Simulation summary

crystal	space group	system	method	remark	result
ordered W₀.₅Mo₀.₅N	I4mm, no. 107	(110) slab, film thickness 8.0 Å	DFT-PBE	-	density of states N(E) averaged over approximately E_F ± 0.2 eV 0.423 states/eV per atom
ScTaGaAl	-	thin film exposing the (110) face, about 7 Å thick, orientation given in the ordered crystal's axes, with zinc in place of the outermost aluminum	DFT-PBEsol	-	density of states N(E) averaged over approximately E_F ± 0.2 eV 0.963 states/eV per atom
rock-salt yttrium bismuthide	Fm3̄m, no. 225	(001) slab, film thickness 9.4 Å	DFT-PBE	-	density of states N(E) averaged over approximately E_F ± 0.2 eV 0.144 states/eV per atom
AuCu3-type LaPd₃	-	(111) slab, film thickness 4.8 Å	DFT-PBEsol	-	density of states N(E) averaged over approximately E_F ± 0.2 eV 0.343 states/eV per atom
L12 TiPd3	Pm-3m	(111) surface, 4.5 Å film	DFT-PBE	-	density of states N(E) averaged over approximately E_F ± 0.2 eV 0.916 states/eV per atom
ThCr2Si2-type BaPd₂As₂	-	(100) slab, film thickness 9.0 Å	DFT-PBE	doubtful	density of states N(E) averaged over approximately E_F ± 0.2 eV 0.457 states/eV per atom
ScAu₂	I4/mmm, no. 139	(001) slab, film thickness 4.4 Å	WC	-	density of states N(E) averaged over approximately E_F ± 0.2 eV 0.753 states/eV per atom
RhNiAl₂	P4/mmm, no. 123	(110) slab, film thickness 8.3 Å	DFT-r2SCAN	-	density of states N(E) averaged over approximately E_F ± 0.2 eV 0.438 states/eV per atom
1T-TiSe2	P-3m1	sheet, 3 layers	DFT (LDA)	-	density of states N(E) averaged over approximately E_F ± 0.2 eV 0.307 states/eV per atom
Pd₇Ga₃	C2/m, no. 12	-	vdW-DF	-	density of states N(E) averaged over approximately E_F ± 0.2 eV 0.284 states/eV per atom
fluorite-type CoSi2	Fm-3m	(110) surface, 3.8 Å film	DFT (LDA)	-	density of states N(E) averaged over approximately E_F ± 0.2 eV 0.642 states/eV per atom
MnP-type zirconium monotelluride	Pnma, no. 62	(010) slab, film thickness 9.3 Å	DFT-PBE	-	density of states N(E) averaged over approximately E_F ± 0.2 eV 0.650 states/eV per atom
ruthenium metal (Ru)	-	thin film exposing the (0001) face, roughly 9 Å in thickness, outermost Ru sites occupied by Pd	PBEsol+SOC	-	density of states N(E) averaged over approximately E_F ± 0.2 eV 1.091 states/eV per atom
InSn	Cmme, no. 67	(010) slab, film thickness 4.6 Å	DFT-PBE	-	density of states N(E) averaged over approximately E_F ± 0.2 eV 0.762 states/eV per atom
HfZrN	Cmmm, no. 65	(100) slab, film thickness 3.7 Å	AM05	-	density of states N(E) averaged over approximately E_F ± 0.2 eV 0.776 states/eV per atom
MoGeSi	I4mm, no. 107	(110) slab, film thickness 11.6 Å	DFT-PBE	-	density of states N(E) averaged over approximately E_F ± 0.2 eV 0.579 states/eV per atom
AgCrTe₂	P3̄m1, no. 164	(112̄0) slab, film thickness 6.3 Å	AM05	-	density of states N(E) averaged over approximately E_F ± 0.2 eV 0.286 states/eV per atom; degree of spin polarisation around E_F 77.52 %; highest spin magnetic moment among all atomic sites 3.290 μB
HfTaSe₄	C2/m, no. 12	two-dimensional structure, N = 2 layers	PBE+D3(BJ)	-	density of states N(E) averaged over approximately E_F ± 0.2 eV 0.375 states/eV per atom
Ag	-	(001) film, about 10 Å thick, with Fe for the outermost Ag	DFT-r2SCAN	-	density of states N(E) averaged over approximately E_F ± 0.2 eV 0.831 states/eV per atom; degree of spin polarisation around E_F -67.12 %; highest spin magnetic moment among all atomic sites 3.306 μB
hcp Ni	P63/mmc	(0001) surface, 16.1 Å film	DFT-PBEsol	-	density of states N(E) averaged over approximately E_F ± 0.2 eV 1.976 states/eV per atom; degree of spin polarisation around E_F -83.26 %; highest spin magnetic moment among all atomic sites 0.715 μB
rock-salt zirconium mononitride	Fm3̄m, no. 225	(001) slab, film thickness 4.6 Å	DFT (LDA)	-	density of states N(E) averaged over approximately E_F ± 0.2 eV 0.498 states/eV per atom
LaIn₃	Pm3̄m, no. 221	(111) slab, film thickness 5.5 Å	vdW-DF-C09	-	density of states N(E) averaged over approximately E_F ± 0.2 eV 0.551 states/eV per atom
hcp lutetium	-	-	DFT-PBEsol	-	density of states N(E) averaged over approximately E_F ± 0.2 eV 1.708 states/eV per atom; mean Fermi velocity ⟨v_F⟩ 3.056 10⁵ m/s
HfTaN2	P-6m2	(11-20) surface, 7.5 Å film	DFT-PBEsol	-	density of states N(E) averaged over approximately E_F ± 0.2 eV 0.542 states/eV per atom
L12 AuAg3	Pm-3m	(111) surface, 9.4 Å film	PBEsol+D3(BJ)	doubtful	density of states N(E) averaged over approximately E_F ± 0.2 eV 0.211 states/eV per atom
Ti₂HfCN₂	I4/mmm, no. 139	(110) slab, film thickness 4.4 Å	RPBE	-	density of states N(E) averaged over approximately E_F ± 0.2 eV 0.430 states/eV per atom
Fe₂Ni₃	-	thin film exposing the (100) face, ~7 Å slab cut parallel to {211} of the cubic parent structure, with Pd occupying the outermost Fe sites	DFT-PBEsol	-	density of states N(E) averaged over approximately E_F ± 0.2 eV 1.077 states/eV per atom; degree of spin polarisation around E_F -63.95 %; highest spin magnetic moment among all atomic sites 2.632 μB
CoNiCu	-	(100) film, about 12 Å thick ({0001} on the underlying hexagonal axes), with Ru for the outermost Co	DFT-PBEsol	-	density of states N(E) averaged over approximately E_F ± 0.2 eV 1.010 states/eV per atom; degree of spin polarisation around E_F -43.08 %; highest spin magnetic moment among all atomic sites 1.669 μB
NaCl-type yttrium antimonide	-	-	DFT-PBEsol	-	density of states N(E) averaged over approximately E_F ± 0.2 eV 0.147 states/eV per atom
Ni₂GaAs	Pmn2₁, no. 31	-	DFT-PBE	-	density of states N(E) averaged over approximately E_F ± 0.2 eV 0.359 states/eV per atom
TiTaSi4	F222	-	r2SCAN+rVV10	-	density of states N(E) averaged over approximately E_F ± 0.2 eV 0.245 states/eV per atom
copper(II) oxide (CuO)	-	thin film exposing the (101) face, roughly 8 Å in thickness, outermost O sites occupied by S	DFT-PBE	-	density of states N(E) averaged over approximately E_F ± 0.2 eV 0.415 states/eV per atom; degree of spin polarisation around E_F 2.13 %; highest spin magnetic moment among all atomic sites 0.357 μB